Calculated properties

Pd2SrH3 (space group Immm)
functional: DFT-PBEsol
net magnetic moment: 0.00 μB/atom